Simulation summary

compound; case; method; remark; standard deviation of the full EPR spectrum due to In, Ga and H hyperfine splittings [mT]; square root of the second central moment of the full EPR spectrum due to In, Ga and H hyperfine interactions without the nucleus contributing most [mT]; participation ratio P of the spin distribution (~170-atom cell, whole cell = 1)
amorphous InGaZnO4 (cooled at 270 K/ps); "O vacancy (charge +1; the missing O was bonded to 3 In and 1 Ga; nearest metals In at 2.1 Å, In at 2.3 Å, Ga at 2.7 Å, In at 2.8 Å and In at 3.6 Å)"; LAK on r²SCAN geometries; "not checked against measurements; a learned potential made the glass; it may ionize in a larger cell; this form is never the stable one in HSE06"; 539.7; 27.5; 0.033